| crystal | system | functional | remark | surface stress along the cell's 5.13 Å edge (positive if tensile) [N/m] | surface stress perpendicular to the cell's 5.13 Å edge (positive if tensile) [N/m] | magnitude of the shear surface stress along the cell's 5.13 Å edge [N/m] |
|---|---|---|---|---|---|---|
| isolated slab with 5 metal-atom layers built from bulk P21/c ZrO$_2$ in the (001) orientation | bare | r2SCAN+rVV10 | not checked against measurements | 2.79 | 4.25 | 0.02 |